DFT results

Task: estimate the PBEsol with a finer k-mesh on r2SCAN+rVV10 geometries result for a shorted capacitor of tetragonal (P4mm) BaTiO3 (001) between VO2-ended SrVO3(001) electrodes (17 cation planes thick, ending in BaO, cubic perovskite SrVO3 strained to fit the film, abrupt single-domain model) (remark: the same calculation in HSE06 missed its lab check; carriers spilled into the film in r2SCAN+rVV10, so barriers and fields reflect a pinned band edge, not the interface).
Answer: electron barrier (interface that the polarization points away from) 0.37 eV, electron barrier (interface that the polarization points toward) -0.11 eV, hole barrier (interface that the polarization points away from) 1.45 eV and hole barrier (interface that the polarization points toward) 1.92 eV

Q: What does RPBE on r2SCAN+rVV10 geometries give for a wurtzite-structured GaN(0001) thin film with rhenium (0001) top and bottom electrodes shorted together (8 cation planes thick, hcp Re strained to fit the film, abrupt single-domain model) (remark: the same calculation in HSE06 missed its lab check; a band edge may be pinned at the Fermi level; in GaN, electron barriers came out too high and hole barriers too low)?
A: The electron barrier (interface that the polarization points away from) is 0.15 eV, the electron barrier (interface that the polarization points toward) is 1.04 eV, the hole barrier (interface that the polarization points away from) is 1.84 eV and the hole barrier (interface that the polarization points toward) is 0.95 eV.

Task: estimate the RPBE on r2SCAN+rVV10 geometries result for a tetragonal PbTiO3(001) thin film (space group P4mm) with platinum (001) top and bottom electrodes shorted together (17-cation-layer film, TiO2 termination, biaxial epitaxial strain of -2%, fcc-Pt strained to the film lattice, abrupt monodomain model) (remark: the same calculation in HSE06 missed its lab check).
Answer: electron barrier (interface that the polarization points away from) 1.04 eV, electron barrier (interface that the polarization points toward) 1.26 eV, hole barrier (interface that the polarization points away from) 0.80 eV and hole barrier (interface that the polarization points toward) 0.58 eV

Task: estimate the r2SCAN+rVV10 result for the Ir/o-ZrO2/Ir stack in short circuit ((001)-oriented Pca2_1 film, (111)-oriented metal) (tFE = 8 cation layers, Ir (fcc) strained to the FE, abrupt interfaces, single domain, P referenced to Fm-3m fluorite) (remark: the same calculation in HSE06 missed its lab check; the electrode is strained by up to 6.2%).
Answer: electron barrier (interface that the polarization points away from) 2.61 eV, electron barrier (interface that the polarization points toward) 2.30 eV, hole barrier (interface that the polarization points away from) 1.81 eV and hole barrier (interface that the polarization points toward) 2.12 eV

Task: estimate the r2SCAN+rVV10 result for a zero-bias junction of FE ZrO2(001) (Pca2_1) with V-terminated VN(111) on both sides (single-domain slab with 8 cation planes, rock-salt-structured VN strained to match it, abrupt contacts, P = 0 for cubic fluorite) (remark: the same calculation in HSE06 missed its lab check; the electrode is strained by up to 5.0%).
Answer: electron barrier (interface that the polarization points away from) 1.19 eV, electron barrier (interface that the polarization points toward) 1.39 eV, hole barrier (interface that the polarization points away from) 3.23 eV and hole barrier (interface that the polarization points toward) 3.04 eV

Q: What does PBEsol with a finer k-mesh on r2SCAN+rVV10 geometries give for the Ru/o-Hf0.5Zr0.5O2/Ru stack in short circuit ((111)-oriented Pca2_1 film, (0001)-oriented metal) (6 cation planes thick, ordered alloy, hcp Ru strained to fit the film, abrupt single-domain model, polarization counted from cubic fluorite, with 1/2 O added and 1/2 H added for each outermost cation at its top interface, polarized toward the top interface) (remark: the same calculation in HSE06 missed its lab check; the film became distorted at an interface)?
A: The electron barrier (interface that the polarization points away from) is 1.71 eV, the electron barrier (interface that the polarization points toward) is 2.27 eV, the hole barrier (interface that the polarization points away from) is 2.37 eV and the hole barrier (interface that the polarization points toward) is 1.81 eV.

Task: estimate the HSE06 band edges on the r2SCAN+rVV10 line-up result for a wurtzite AlN(0001) thin-film capacitor with its top and bottom Mo(110) electrodes shorted together (single-domain film of 6 cation layers, sharp interfaces, bcc Mo electrodes strained to the film lattice) (remark: this method missed its lab check; the film is so thin that its interfaces distort its middle).
Answer: electron barrier (interface that the polarization points away from) 2.37 eV, electron barrier (interface that the polarization points toward) 3.02 eV, hole barrier (interface that the polarization points away from) 3.32 eV and hole barrier (interface that the polarization points toward) 2.68 eV

Q: What does RPBE on r2SCAN+rVV10 geometries give for a shorted capacitor of polar (Pca21) Hf0.5Zr0.5O2 (001) between Ti-ended TiN(111) electrodes (8 cation planes thick, ordered alloy, rock-salt TiN strained to fit the film, abrupt single-domain model, polarization counted from cubic fluorite, with 1 O removed for each outermost cation at its top interface, polarized away from the top interface) (remark: the same calculation in HSE06 missed its lab check; the film became distorted at an interface)?
A: The electron barrier (interface that the polarization points away from) is 0.95 eV, the electron barrier (interface that the polarization points toward) is 0.45 eV, the hole barrier (interface that the polarization points away from) is 3.17 eV and the hole barrier (interface that the polarization points toward) is 3.67 eV.

Q: What does HSE06 band edges on the r2SCAN+rVV10 line-up give for a wurtzite-structured AlN(0001) thin film with ruthenium (0001) top and bottom electrodes shorted together (6 cation planes thick, hcp Ru strained to fit the film, abrupt single-domain model) (remark: this method missed its lab check; the film is so thin that its interfaces distort its middle; sensitive to the k-mesh)?
A: The electron barrier (interface that the polarization points away from) is 3.14 eV, the electron barrier (interface that the polarization points toward) is 3.29 eV, the hole barrier (interface that the polarization points away from) is 2.53 eV and the hole barrier (interface that the polarization points toward) is 2.38 eV.

Task: estimate the r2SCAN+rVV10 result for a wurtzite GaN(0001) film sandwiched between Nb-terminated NbN(111) electrodes under short-circuit conditions (single-domain model, film thickness of 8 cation planes, NbN (rock salt) epitaxially strained to the film) (remark: the same calculation in HSE06 missed its lab check; an interface reacted; a band edge is near the Fermi level in r2SCAN+rVV10, so carriers may spill into the film; in GaN, electron barriers came out too high and hole barriers too low).
Answer: electron barrier (interface that the polarization points away from) 0.65 eV, electron barrier (interface that the polarization points toward) 0.19 eV, hole barrier (interface that the polarization points away from) 1.69 eV and hole barrier (interface that the polarization points toward) 2.15 eV

Task: estimate the TASK on r2SCAN+rVV10 geometries result for a wurtzite Al0.67Sc0.33N(0001) thin-film capacitor with its top and bottom Al(111) electrodes shorted together (8 cation planes thick, ordered alloy with zigzag chains of the rarer cation, fcc Al strained to fit the film, abrupt single-domain model, with 1/3 N removed for each outermost cation at its top interface, polarized toward the top interface) (remark: the same calculation in HSE06 missed its lab check; an electrode reconstructed).
Answer: electron barrier (interface that the polarization points away from) 1.17 eV, electron barrier (interface that the polarization points toward) 0.83 eV, hole barrier (interface that the polarization points away from) 2.69 eV and hole barrier (interface that the polarization points toward) 3.04 eV

Q: What does PBEsol on r2SCAN+rVV10 geometries give for a shorted capacitor of monoclinic (P21/c) HfO2 (001) between Ti-ended TiN(111) electrodes (8 cation planes thick, clamped to the polar phase's lattice, twofold axis a along the polar phase's long axis, rock-salt TiN strained to fit the film, abrupt single-domain model) (remark: the same calculation in HSE06 missed its lab check)?
A: The electron barrier (mean of both interfaces) is 0.41 eV and the hole barrier (mean of both interfaces) is 3.58 eV.